Simulation summary

crystal  case  functional  remark  stable charge with the Fermi level at the VBM of amorphous Si3N4 [e]  stable charge with the Fermi level at the CBM of amorphous Si3N4 [e]
N dangling bond (backed by two Si) near the interface of SiO2 on Si3N4 (model 2)  5.1 Å into the a-Si$_{3}$N$_{4}$ from interface 1  HSE06  one site in one model; shallow levels aren't counted  1  -1